GGA-PBEsol gives Co_In in chalcopyrite AgInS₂ (1-in-8 replacement) a largest local magnetic moment (spin contribution) of 1.591 μB.